Calculated properties

Calculations on the complex formed by a hafnium substitutional on aluminum and an aluminum vacancy (HfAl–VAl) in alpha-alumina (-3 charge state, S = 1/2, symmetry close to C1) with PBEsol on HSE06 geometries yield a summed spin population Σρ(Al) of 0.07 electrons, a summed spin population Σρ(Hf) of 0.59 electrons and a summed spin population Σρ(O) of 0.34 electrons.